Calculated properties

With r2SCAN shifted to the HSE06 gap, we obtain for BaMg$_{2}$V$_{2}$O$_{8}$ in I4$_{1}$/acd a long-wavelength refractive index of 1.98, an optical dielectric constant of 3.91, an index of refraction n for 589 nm light of 2.02, a Δn (long-wavelength limit) of 0.039, a Δn(589 nm) of 0.042 and a constringence of 30.

Calculations on Li2Ba6Pb3(P4O13)2(P2O7)2 in P-1 with r2SCAN shifted to the HSE06 gap + SOC yield a long-wavelength refractive index of 1.71, an optical dielectric constant of 2.92, an index of refraction n for 589 nm light of 1.73, a Δn (long-wavelength limit) of 0.012, a Δn(589 nm) of 0.013 and a constringence of 49.

Calculations on Li$_{5}$TiCl$_{8}$ in Cmmm with r2SCAN+U shifted to the HSE06 gap yield a long-wavelength refractive index of 1.75, an optical dielectric constant of 3.07, an index of refraction n for 589 nm light of 1.78, a Δn (long-wavelength limit) of 0.030, a Δn(589 nm) of 0.035 and a constringence of 35.

With r2SCAN+rVV10 shifted to the HSE06 gap, we obtain for rhombohedral Cs$_{4}$PbBr$_{6}$ a long-wavelength refractive index of 1.79, an optical dielectric constant of 3.22, an index of refraction n for 589 nm light of 1.84, a Δn (long-wavelength limit) of 0.010, a Δn(589 nm) of 0.010 and a constringence of 23.

Calculations on UTeBr in Pmmn with r2SCAN+rVV10 shifted to the HSE06 gap yield a long-wavelength refractive index of 2.47, an optical dielectric constant of 6.12, an index of refraction n for 589 nm light of 2.23, a Δn (long-wavelength limit) of 0.344, a Δn(589 nm) of 0.696 and a direct absorption onset at α = 1 μm⁻¹ of 1.70 eV.

With r2SCAN shifted to the HSE06 gap, we obtain for TlBa$_{3}$IrO$_{6}$ in R-3c a long-wavelength refractive index of 2.65, an optical dielectric constant of 7.01, a Δn (long-wavelength limit) of 1.040, a Δn(589 nm) of 0.175, a direct absorption onset at α = 1 μm⁻¹ of 1.48 eV and a computed absorption onset relative to the band gap of 0.19 eV.

With r2SCAN shifted to the HSE06 gap, we obtain for ordered Ga$_{0.25}$Al$_{0.75}$N in P-43m a long-wavelength refractive index of 2.07, an optical dielectric constant of 4.30, an index of refraction n for 589 nm light of 2.12, a constringence of 36, a direct absorption onset at α = 1 μm⁻¹ of 4.67 eV and a computed absorption onset relative to the band gap of 0.04 eV.

With r2SCAN shifted to the HSE06 gap, we obtain for Gd$_{2}$ZrO$_{5}$ in Cmcm a long-wavelength refractive index of 1.91, an optical dielectric constant of 3.64, an index of refraction n for 589 nm light of 1.94, a Δn (long-wavelength limit) of 0.041, a Δn(589 nm) of 0.044 and a constringence of 41.

With r2SCAN+rVV10 shifted to the HSE06 gap, we obtain for Bi$_{2}$ZnO$_{4}$ in C2/m a long-wavelength refractive index of 2.32, an optical dielectric constant of 5.40, an index of refraction n for 589 nm light of 2.42, a Δn (long-wavelength limit) of 0.158, a Δn(589 nm) of 0.176 and a constringence of 18.

Calculations on Rb$_{3}$SnS$_{3}$ in C2/m with r2SCAN+rVV10 shifted to the HSE06 gap yield a long-wavelength refractive index of 1.99, an optical dielectric constant of 3.95, an index of refraction n for 589 nm light of 2.09, a Δn (long-wavelength limit) of 0.024, a Δn(589 nm) of 0.017 and a constringence of 12.

With r2SCAN+U+rVV10 shifted to the HSE06 gap, we obtain for Cs$_{2}$MnGeCl$_{6}$ in Fm-3m a long-wavelength refractive index of 1.95, an optical dielectric constant of 3.79, an index of refraction n for 589 nm light of 2.02, a constringence of 18, a direct absorption onset at α = 1 μm⁻¹ of 3.75 eV and a computed absorption onset relative to the band gap of 0.28 eV.

With r2SCAN shifted to the HSE06 gap, we obtain for AgCdRhCl$_{6}$ in P-31c a long-wavelength refractive index of 2.11, an optical dielectric constant of 4.46, an index of refraction n for 589 nm light of 2.23, a Δn (long-wavelength limit) of 0.010, a Δn(589 nm) of 0.002 and a constringence of 10.